Calculated properties

hcp Ru(0001) / 7.2 O atoms per nm² / CsCl-type RuAl(110) junction, bottom → top, 15:8 surface cells, ε_max = 2%, close-packed rows ∥
functional: r2SCAN
remark: an idealized interface; a lower structure may exist
net Bader charge per unit area of the O: -11.8 e/nm²

Rh2Si-terminated MnP-type RhSi(101) / 7.7 O atoms per nm² / Rh2Si-terminated MnP-type RhSi(101) junction, listed bottom first, close-packed rows parallel across the junction, the two leads twinned
functional: r2SCAN
remark: an idealized interface; a lower structure may exist
net Bader charge per unit area of the O: -12.8 e/nm²

hcp Ru(10-10) / hcp Ru(10-10) interface with 3.5 O atoms per nm² inserted, sequence from the lowest layer up, close-packed atomic rows parallel to each other
functional: r2SCAN
remark: an idealized interface
net Bader charge per unit area of the O: -3.0 e/nm²

Mo-terminated A15 Mo3Al(001) / 2.7 O atoms per nm² / AlMo2-terminated A15 Mo3Al(001) junction, sequence from the lowest layer up, close-packed atomic rows parallel to each other
functional: r2SCAN
remark: an idealized interface
net Bader charge per unit area of the O: -3.9 e/nm²